Al₅As₄Sb (Imm2, No. 44) / LDA (remark: doubtful: it includes the strain energy of another functional's geometry) / formation enthalpy: -0.41 eV atom⁻¹
CaY3Au4Li4 (Cm) / r2SCAN+SOC / formation enthalpy: -0.60 eV atom⁻¹
RbAsTe₂ (R3m, No. 160) / LDA / formation enthalpy: -0.41 eV atom⁻¹
AuCu₂Zn (I-4m2, No. 119) / RPA@r2SCAN / formation enthalpy: -0.16 eV atom⁻¹
AgRbBi2S4 (C2) / AM05 / formation enthalpy: -0.45 eV atom⁻¹
MgZn₄S₃Te₂ (Cm, No. 8) / HSE06 / formation enthalpy: -0.90 eV atom⁻¹
La₂TiInO₆ (R-3, No. 148) / PBEsol / formation enthalpy: -2.88 eV atom⁻¹
KAuTe (F-43m, No. 216) / PBEsol / formation enthalpy: -0.35 eV atom⁻¹
Mg₃Zn₃SnO₈ (C2/m, No. 12) / PBEsol / formation enthalpy: -1.95 eV atom⁻¹
CaLi4P2 (R-3m) / MACE-MPA-0 (machine-learned potential) / formation enthalpy: -0.84 eV atom⁻¹
Ta3Ga (P4/mmm) / r2SCAN / formation enthalpy: -0.18 eV atom⁻¹
RbAu3Se2 (P-3m1) / r2SCAN / formation enthalpy: -0.51 eV atom⁻¹
Rb₂I₂Br₃Cl (R3m, No. 160) / PBEsol / formation enthalpy: -1.13 eV atom⁻¹
HfZrC₂ (P4/mmm, No. 123) / optB88-vdW (remark: doubtful: it includes the strain energy of another functional's geometry) / formation enthalpy: -1.10 eV atom⁻¹
Cs₄KCuO₂Te (P4/mmm, No. 123) / PBEsol / formation enthalpy: -1.06 eV atom⁻¹
delafossite AgGaO₂ (R-3m, No. 166) / r2SCAN+D3(BJ) / formation enthalpy: -1.44 eV atom⁻¹